With r2SCAN with HSE06's shift, we obtain for amorphous Sb23As7Ge7Te63 (remark: a learned potential made the glass; this method failed a lab check: Tauc gap, between like materials) a theoretical Tauc gap of 0.675 eV.